{"formula": "Ti", "sg": "P63/mmc, hexagonal", "xc": "DFT-r2SCAN", "remark": "not checked against measurements", "area-normalised bulk conductance in the ballistic limit ([1-100] direction, 300 K) [×10¹⁵ S/m²]": 0.595}